## KNbO3/Ba0.5Ca0.5ZrO3 on Ba0.5Ca0.5ZrO3(001)
a dielectric-dependent hybrid + spin-orbit coupling results
remark: this method failed a lab check: barrier for electrons
ΔE_c (Ba₀.₅Ca₀.₅ZrO₃ relative to KNbO₃): 2.138 eV

## Al₀.₅₆₂₅Ga₀.₄₃₇₅N/gallium nitride heterostructure on GaN(101̄0)
HSE06 + spin-orbit coupling results
ΔE_c (GaN relative to Al₀.₅₆₂₅Ga₀.₄₃₇₅N): -0.558 eV
theoretical band gap of Al₀.₅₆₂₅Ga₀.₄₃₇₅N: 4.117 eV
theoretical band gap of GaN: 3.222 eV

## GaAs₀.₇₅P₀.₂₅/Al₀.₁₈₇₅Ga₀.₈₁₂₅As heterostructure on Al₀.₅₆₂₅Ga₀.₄₃₇₅As(001)
HSE06 + spin-orbit coupling results
ΔE_c (Al₀.₁₈₇₅Ga₀.₈₁₂₅As relative to GaAs₀.₇₅P₀.₂₅): -0.011 eV
ΔE_v (GaAs₀.₇₅P₀.₂₅ relative to Al₀.₁₈₇₅Ga₀.₈₁₂₅As): 0.046 eV
theoretical band gap of GaAs₀.₇₅P₀.₂₅: 1.485 eV
theoretical band gap of Al₀.₁₈₇₅Ga₀.₈₁₂₅As: 1.520 eV

## Cd₀.₄₃₇₅Mg₀.₅₆₂₅S₀.₅Se₀.₅/Zn₀.₂₅Cd₀.₁₈₇₅Mg₀.₅₆₂₅Se heterostructure on InP(001)
HSE06 + spin-orbit coupling results
ΔE_c (Zn₀.₂₅Cd₀.₁₈₇₅Mg₀.₅₆₂₅Se relative to Cd₀.₄₃₇₅Mg₀.₅₆₂₅S₀.₅Se₀.₅): 0.186 eV
ΔE_v (Cd₀.₄₃₇₅Mg₀.₅₆₂₅S₀.₅Se₀.₅ relative to Zn₀.₂₅Cd₀.₁₈₇₅Mg₀.₅₆₂₅Se): -0.242 eV
theoretical band gap of Cd₀.₄₃₇₅Mg₀.₅₆₂₅S₀.₅Se₀.₅: 2.753 eV
theoretical band gap of Zn₀.₂₅Cd₀.₁₈₇₅Mg₀.₅₆₂₅Se: 2.698 eV

## zinc selenide/Cd₀.₂₅Mg₀.₇₅S heterostructure on GaAs(001)
HSE06 + spin-orbit coupling results
ΔE_c (Cd₀.₂₅Mg₀.₇₅S relative to ZnSe): 0.109 eV
ΔE_v (ZnSe relative to Cd₀.₂₅Mg₀.₇₅S): 1.278 eV
theoretical band gap of ZnSe: 2.318 eV
theoretical band gap of Cd₀.₂₅Mg₀.₇₅S: 3.705 eV

## gallium antimonide/In₀.₉₃₇₅Al₀.₀₆₂₅As₀.₇₅Sb₀.₂₅ heterostructure on AlSb(001)
HSE06 + spin-orbit coupling results
ΔE_c (In₀.₉₃₇₅Al₀.₀₆₂₅As₀.₇₅Sb₀.₂₅ relative to GaSb): -0.696 eV
ΔE_v (GaSb relative to In₀.₉₃₇₅Al₀.₀₆₂₅As₀.₇₅Sb₀.₂₅): 0.394 eV
theoretical band gap of GaSb: 0.466 eV
theoretical band gap of In₀.₉₃₇₅Al₀.₀₆₂₅As₀.₇₅Sb₀.₂₅: 0.163 eV

## Si₀.₆₈₇₅Ge₀.₃₁₂₅/germanium heterostructure on Ge(001)
HSE06 + spin-orbit coupling results
ΔE_c (Ge relative to Si₀.₆₈₇₅Ge₀.₃₁₂₅): 0.518 eV
ΔE_v (Si₀.₆₈₇₅Ge₀.₃₁₂₅ relative to Ge): -0.371 eV
theoretical band gap of Si₀.₆₈₇₅Ge₀.₃₁₂₅: 0.568 eV
theoretical band gap of Ge: 0.716 eV

## β-AlGaO3/β-Al0.75In0.25GaO3 on β-Ga2O3(−201)
a dielectric-dependent hybrid + spin-orbit coupling results
ΔE_c (β-Al₀.₇₅In₀.₂₅GaO₃ relative to β-AlGaO₃): -0.289 eV
theoretical band gap of β-AlGaO₃: 6.054 eV
theoretical band gap of β-Al₀.₇₅In₀.₂₅GaO₃: 5.527 eV

## ZnS0.5Te0.5/Zn0.8125Mg0.1875S0.75Te0.25 on GaAs(001)
HSE06 + spin-orbit coupling results
ΔE_c (Zn₀.₈₁₂₅Mg₀.₁₈₇₅S₀.₇₅Te₀.₂₅ relative to ZnS₀.₅Te₀.₅): -0.286 eV
ΔE_v (ZnS₀.₅Te₀.₅ relative to Zn₀.₈₁₂₅Mg₀.₁₈₇₅S₀.₇₅Te₀.₂₅): 0.477 eV
theoretical band gap of ZnS₀.₅Te₀.₅: 2.154 eV
theoretical band gap of Zn₀.₈₁₂₅Mg₀.₁₈₇₅S₀.₇₅Te₀.₂₅: 2.345 eV

## aluminum phosphide/In₀.₆₂₅Ga₀.₃₇₅P heterostructure on GaAs(001)
HSE06 + spin-orbit coupling results
ΔE_c (In₀.₆₂₅Ga₀.₃₇₅P relative to AlP): 0.304 eV
ΔE_v (AlP relative to In₀.₆₂₅Ga₀.₃₇₅P): -0.445 eV
theoretical band gap of AlP: 1.886 eV
theoretical band gap of In₀.₆₂₅Ga₀.₃₇₅P: 1.745 eV

## sodium tantalate/sodium antimonate heterostructure on NaSbO₃(001)
a dielectric-dependent hybrid + spin-orbit coupling results
remark: this method failed a lab check: barrier for electrons
ΔE_c (NaSbO₃ relative to NaTaO₃): -1.230 eV

## LaAlO3/LaGaO3 on LaGaO3(001)
a dielectric-dependent hybrid + spin-orbit coupling results
remark: this method failed a lab check: barrier for electrons
ΔE_c (LaGaO₃ relative to LaAlO₃): 0.286 eV

## Zn₀.₅₆₂₅Mg₀.₄₃₇₅S₀.₆₈₇₅Te₀.₃₁₂₅/Hg₀.₅Mg₀.₅S heterostructure on GaAs(110)
HSE06 + spin-orbit coupling results
ΔE_c (Hg₀.₅Mg₀.₅S relative to Zn₀.₅₆₂₅Mg₀.₄₃₇₅S₀.₆₈₇₅Te₀.₃₁₂₅): -0.978 eV
ΔE_v (Zn₀.₅₆₂₅Mg₀.₄₃₇₅S₀.₆₈₇₅Te₀.₃₁₂₅ relative to Hg₀.₅Mg₀.₅S): 0.634 eV
theoretical band gap of Zn₀.₅₆₂₅Mg₀.₄₃₇₅S₀.₆₈₇₅Te₀.₃₁₂₅: 2.351 eV
theoretical band gap of Hg₀.₅Mg₀.₅S: 2.008 eV

## Al₀.₇₅Ga₀.₂₅N/Al₀.₈₇₅Ga₀.₁₂₅N heterostructure on AlN(101̄0)
HSE06 + spin-orbit coupling results
ΔE_c (Al₀.₈₇₅Ga₀.₁₂₅N relative to Al₀.₇₅Ga₀.₂₅N): 0.188 eV
theoretical band gap of Al₀.₇₅Ga₀.₂₅N: 4.989 eV
theoretical band gap of Al₀.₈₇₅Ga₀.₁₂₅N: 5.297 eV

## Zn₀.₁₈₇₅Mg₀.₈₁₂₅S/GaAs₀.₆₂₅P₀.₃₇₅ heterostructure on GaAs₀.₆₂₅P₀.₃₇₅(110)
HSE06 + spin-orbit coupling results
remark: this method failed a lab check: barrier for electrons
ΔE_c (GaAs₀.₆₂₅P₀.₃₇₅ relative to Zn₀.₁₈₇₅Mg₀.₈₁₂₅S): -0.117 eV

## yttrium indium oxide/SrSn₀.₂₅Ti₀.₇₅O₃ heterostructure on PrScO₃(001)
a dielectric-dependent hybrid + spin-orbit coupling results
remark: this method failed a lab check: barrier for electrons
ΔE_c (SrSn₀.₂₅Ti₀.₇₅O₃ relative to YInO₃): -1.144 eV